## aluminium nitride, O replacing N, -1 charge state, O relaxed off-center, excluding scattering by free carriers, orientationally averaged
HSE06 (partly with r2SCAN force constants) + T-matrix and Boltzmann transport results
remark: the same calculation in r2SCAN missed its lab check on dopants that give free carriers; the defect's scattering is probably a little low
κph (T = 300 K, n_def = 1 × 10¹⁷ cm⁻³): 338 W m⁻¹ K⁻¹
lattice thermal conductivity (LTC) with 1 × 10^18 defects/cm^3 at T = 300 K: 324 W m⁻¹ K⁻¹
300 K lattice thermal conductivity at a defect density of 1E19 cm-3: 260 W m⁻¹ K⁻¹
lattice thermal conductivity at 300 K for a defect concentration of 1 × 10²⁰ cm⁻³: 115 W m⁻¹ K⁻¹
lattice thermal conductivity at 300 K for a defect concentration of 1 × 10²¹ cm⁻³: 27.7 W m⁻¹ K⁻¹